According to r2SCAN meta-GGA, Mo(1 0 0) (Im3̄m, cubic) (15.8 Å slab, cut between atomic planes 1.58 Å apart, reconstructed in a cell of 4.46 × 4.46 Å, for the outermost Mo atom) (remark: r2SCAN probably overstates the clean faces' magnetism) has a partial charge from Bader analysis of -0.10 e and a d_min(Mo-Mo) of 2.463 Å. At the r2SCAN meta-GGA level, the (0001) surface of SiO2 (P3121) (α-quartz structure, 16.2 Å slab, cut between atomic planes 0.54 Å apart, with O outermost on both sides, reconstructed in a cell of 4.91 × 8.51 Å, for the Si atom 0.72 Å below the outermost atom) (remark: may depend on the slab's thickness; the slab may have begun to change phase, so it may depend on the thickness) shows a partial charge from Bader analysis of 3.26 e and a shortest Si-O interatomic distance of 1.609 Å. At the r2SCAN meta-GGA level, TaC(1 1 1) (Fm3̄m, cubic) (15.5 Å slab, with a stepped cut in a cell of 6.31 × 6.31 Å at 60°, on one of the slab's two faces, for the outermost C atom) shows a partial charge from Bader analysis of -1.53 e and a shortest C-Ta interatomic distance of 2.073 Å. According to r2SCAN meta-GGA, AlN(011̄2) (P6₃mc, hexagonal) (wurtzite structure, 18.3 Å slab, with a stepped cut in a cell of 6.21 × 7.96 Å at 67°, on one of the slab's two faces, for the N atom 1.57 Å below the outermost atom) (remark: may depend on the slab's thickness) has a partial charge from Bader analysis of -2.35 e and a shortest N-Al interatomic distance of 1.765 Å.